LDA run on Sb6Se2Te7 [Cm], ultrathin sheet, 2-layer (remark: doubtful) finished: ionization potential = 4.79 eV